{"compound": "F6NiSn2", "space_group": "P-3, trigonal", "system": "sheet, layer number N = 1", "method": "rVV10", "cleavage energy [J/m²]": 0.48}